* Ru(cyclo[C(CHCH3)CHCHCHCH]) adsorbed on Al-terminated RuAl(100): r2SCAN+rVV10//rev-vdW-DF2 (remark: the same calculation in rev-vdW-DF2 missed its lab check) formation energy relative to Ru(s), CH4(g) and H2(g) 7.75 eV
* one Mn atom on free-standing monolayer h-BN with a six-atom hole (one ring) whose 6 rim atoms each carry one H: r2SCAN+rVV10 (remark: this method missed its lab check) binding strength at the deepest site, measured from the isolated atom (positive if bound) 0.19 eV, energy at the penetration transition state, referenced to the free atom 1.09 eV, lowest-energy-site energy with respect to bulk manganese 3.27 eV, relative energy of the pass-through transition state (zero: Mn atom in its bulk) 4.55 eV, energy of the most strongly bound site measured from the adatom state on the pristine sheet -0.02 eV, energy at the through-sheet saddle point with respect to an adatom on the defect-free sheet 1.26 eV
* F-covered Ti(0001) (0.8 F atoms per nm² on the terrace), etch step *TiF2 + *F → TiF3(g) (the Ti is an adatom, and takes F from the terrace), 1.19 nm² surface cell: RPBE//r2SCAN+rVV10 (remark: not checked against measurements; its electronic state is in doubt; r2SCAN+rVV10's magnetism here may be an artefact; the open-shell product is less sure) overall barrier height with desorption, max(E_j − E_i) for state j after state i 2.92 eV
* Si4O5N2 with an amorphous structure, reaction Si-N + HF → Si-F + H-N of one molecule with one Si-N bond, one representative bond, length 1.73 Å, reacting Si center with 2 O and 2 N neighbors, departing N with 3 Si at 131° and 131° relative to the bond: r2SCAN on r2SCAN+rVV10 geometries (remark: the same calculation in r2SCAN+rVV10 missed its lab check on reaction energies; a learned potential made the glass; the attacked bond doesn't fully break) product-state energy with the free molecule plus empty glass as the zero of energy (negative = more stable) -0.15 eV
* aqueous Si–N bond cleavage in SiH(OH)2-NHSiH3 (Si3N4 cluster model) by H2O with the assistance of H3PO4, 3 additional explicit water molecules, 1 M etchant, associative mechanism: PBE0-D3(BJ)/SMD//B3LYP-D4 (remark: this method missed its lab check; ωB97M-V's Si-N barriers are far below those from measured etch rates) Gibbs energy of activation at 25 °C taken as the largest increase from the reactants or any preceding minimum 42.9 kJ mol⁻¹, per-bond log10 TST rate (rate in s⁻¹) for 1 M etchant at T = 25 °C 5.3
* the gas-phase dissociative ionization e⁻ + CHF2 → CF2 + H⁺ + 2 e⁻: r2SCAN-D4//ωB97X-D3(BJ) (remark: not checked against measurements) thermochemical threshold at 0 K 16.57 eV
* bare (0001) face of ruthenium, reaction Ta(NtBu)(NMe2)3 → Ta(NtBu)(NMe2)2* + NMe2* (Ta(NtBu)(NMe2)3 = (tert-butylimido)tris(dimethylamido)tantalum) at a full inhibitor layer of (dimethylamino)trimethylsilane (bound by SiMe3(NMe2) → SiC5H14N* + ½ H2; 1.9 per nm²), 1.57 nm² supercell: r2SCAN+rVV10 (remark: not checked against measurements; from a constrained structure, not a true saddle; the inhibitors move aside, over an unknown barrier) apparent activation energy relative to the separated reactants 1.59 eV, reaction barrier from the adsorbed state 1.93 eV, inhibitor-induced shift in transition-state energy (inhibited minus uninhibited surface, each at its best site) 5.24 eV
* a 4-atom Al cluster on Ag(111), lowest flat-lying form: r2SCAN+rVV10 r_min(Al-Al) within the cluster 2.67 Å, closest contact with a surface Ag atom 2.62 Å, Q_Bader of the cluster 1.94 e, net Hirshfeld spin moment of the cluster 0.0 μB, E_adh (vs. isolated cluster at its as-adsorbed geometry, positive if bound) 6.68 eV
* polar orthorhombic (Pca21) ZrO2 with La on 3.12% of the cation sites and Ta on 3.12% of the cation sites, stress-free, one quasi-random Zr30LaTaO64 cell, uniform polarization reversal with oxygen crossing the cation planes, through Pbcm: DFT (r2SCAN) (remark: not checked against measurements) energy barrier to polarisation reversal, ΔE_b 139.0 meV per formula unit, energy of the polarization-reversed state with respect to the starting state, for a fixed dopant arrangement 0.3 meV per formula unit, c-axis spontaneous polarization, half the polarization change on switching 68.4 μC/cm2
* amorphous SiO2 with 4.1 OH/nm², reaction MeSO3H → O3SMe* + H* (by O-H scission, opening one of the surface's Si-O bonds; MeSO3H = methanesulfonic acid), in-plane cell area 1.45 nm², pressure of the gas 10 Pa: transition-state theory on HSE06-D3(BJ)//r2SCAN+rVV10 (remark: r2SCAN+rVV10 missed its lab check on sticking probabilities; a lower path may exist; one patch of a glass that a learned potential made; the slab has a lower form; with estimated vibrations) log10[k(250 °C)/s⁻¹] for the adsorbed precursor state reacting -1.7
* InGaZnO4 (amorphous, quench rate = 270 K/ps), O atom (bonded to 2 In, 1 Ga and 1 Zn at 1.90 to 2.28 Å), undefected host, quenched structure no. 8: r2SCAN with semicore states (remark: such values missed their lab check; a learned potential made the glass) ¹⁷O QCC (C_Q) 1.23 MHz
* zinc-blende AlSb, interstitial H atom, q = -1, without phonon-carrier scattering: PBEsol (partly with r2SCAN force constants) + T-matrix and Boltzmann transport (remark: the same calculation in r2SCAN missed its lab check on dopants that give free carriers; the defect's scattering is probably a little low) threshold defect concentration (10% decrease in lattice thermal conductivity κ_lat, 300 K) 1e+19 cm⁻³, threshold defect concentration (50% decrease in lattice thermal conductivity κ_lat, 300 K) 1.5e+20 cm⁻³
* amorphous In-Ga mixed oxide with a molar In-to-Ga ratio of 2:1, In atom (neighbours O at 2.12, 2.16, 2.16, 2.19, 2.29 and 2.39 Å; nearest metal Ga at 3.13 Å; 2.61 Å from the defect) at interstitial H (charge +1; as a hydroxyl; nearest metals In at 2.4 Å, In at 2.6 Å, In at 2.7 Å, In at 2.7 Å and Ga at 2.9 Å): HSE06 ΔSCF on r2SCAN geometries (remark: not checked against measurements; a learned potential made the glass; without the cell's charged background, about 0.2 eV higher per unit of positive charge) E_B(In 3d) − ⟨E_B(In 3d, defect-free film)⟩ 0.31 eV
* perovskite phase of LaScO3, biaxially strained (001) film, ε = 0%, Pnma structure: HSE06 on r2SCAN+rVV10 geometries (remark: not checked against measurements) computed VBM–CBM gap 5.87 eV
* amorphous In-Ga-Zn-O (In:Ga:Zn = 1:1:4), O atom (bonded to 1 In, 1 Ga and 1 Zn; 3.83 Å from the defect) at interstitial H (charge +1; as a hydroxyl; nearest metals Ga at 2.4 Å, Zn at 2.6 Å, In at 2.6 Å, Ga at 3.1 Å and Ga at 3.5 Å): HSE06 on r2SCAN geometries (remark: such values missed their lab check; a learned potential made the glass) ¹⁷O QCC (C_Q) 4.81 MHz
* c-Si, C-vacancy complex, μ_tot(q = -1) = 1 μB, μ_tot(q = -2) = 0 μB: HISS (remark: the spin is unsure; such values missed their lab check) luminescence band width at 0 K for capture of a hole by the defect with charge -2 0.10 eV
* interstitial H in amorphous In-Ga oxide (In:Ga = 3:1), charge -1, with H bonded to In at 1.80 Å, In at 2.04 Å, and 2.54 Å from the nearest O: DFT (r2SCAN) (remark: a learned potential made the glass; this method's wavenumbers just missed their lab check) highest harmonic vibrational frequency of H 1472 cm⁻¹, Bader net charge on hydrogen -0.38 e
* initially bare NiAl(110), after adsorbing 13.0 H per nm², removal of one surface atom as AlH3(g), 0.92 nm² cell: r2SCAN+rVV10 (remark: not checked against measurements; an upper bound) ΔE_removal at the most favorable site found, with any ligands drawn from the surface 3.64 eV
* aqueous GeH2(GeH3)-GeH3, before any attack on the bond shown by the dash: ωB97M-V/SMD//B3LYP-D4 bond order (Wiberg) of the Ge–Ge linkage to the departing fragment 0.99, IAO-derived charge of the germanium center 0.15 e, IAO charge on the leaving Ge 0.28 e, highest occupied MO energy -9.348 eV, LUMO eigenvalue (state may have diffuse character) 1.337 eV
* B/P co-doped amorphous silica (3 B and 2 P per 14 Si, Si28B6P4O75 supercell), reaction Si-O + H2O → Si-OH + H-O of one molecule with one Si-O bond, at one Si–O–P site with a 137° angle, chosen for a low-energy product, scissile bond 1.65 Å, 4 O on the attacked Si, 1 P and 1 Si on the leaving O: r2SCAN+rVV10 (remark: not checked against measurements; the glass is a bond-switching model) energy of the molecular precursor state relative to the gas-phase molecule plus the empty glass -0.08 eV
* amorphous In2O3, O atom (bonded to 4 In; 3.16 Å from the defect) at an O vacancy holding one H (charge +1; as H on metal; the missing O was bonded to 4 In; nearest metals In at 2.2 Å, In at 2.2 Å, In at 2.4 Å, In at 2.6 Å and In at 3.6 Å): DFT (r2SCAN) (remark: such values missed their lab check; a learned potential made the glass; includes a lasting rearrangement of the glass) ¹⁷O QCC (C_Q) -2.12 MHz, EFG asymmetry parameter η 0.34
* monoclinic HfO2 (P21/c), F on O's site next to interstitial H, charge -1, spin 1/2, on the O site with 3 Hf at a mean 2.08 Å, about C1 symmetry, nucleus: Hf with 6 O at 2.10 to 2.20 Å and 1 F at 2.19 Å, with the most spin: r2SCAN on HSE06 geometries (remark: this charge is never the stable one) spin density integrated over the atom's Voronoi cell 0.227 electrons
* Cu2O(100) with 5.6 bridging OH/nm² (model of native copper oxide), bis(ethylcyclopentadienyl)ruthenium adsorbed on a full inhibitor layer of aniline (bound by aniline + OH* → C6H6N* + H2O; 4.2 per nm²), 1.43 nm² supercell: optB88-vdW//r2SCAN+rVV10 (remark: not checked against measurements) energy of molecular adsorption, with negative values meaning bound -0.92 eV
* bare Mo(110) versus methylated amorphous SiO2 (a model of SiOCH), with 2.8 Si-CH3 and 1.4 OH per nm², initial uptake of bis(ethylcyclopentadienyl)ruthenium after the inhibitor (dimethylamino)trimethylsilane (100 Pa; a layer with a one-molecule gap in each cell wherever it stays, which leaves SiOCH with none), precursor at 10 Pa: transition-state theory on optB88-vdW//r2SCAN+rVV10 (no better than guessing on published processes) (remark: r2SCAN+rVV10 missed its lab check on sticking probabilities; first steps on ideal surfaces, not a film's selectivity; one patch of a glass that a learned potential made; the limits are for a further step that takes 1 s or no time; the slab may have a lower form; this approach missed its lab check on selectivity; uptake on Mo(110) may be too high; uptake on SiOCH may be too high) log10 uptake-rate ratio, Mo(110) over SiOCH, at 150 °C (lower bound) 14.4, upper limit of the common logarithm of the uptake rate on Mo(110) divided by that on SiOCH, 150 °C 18.1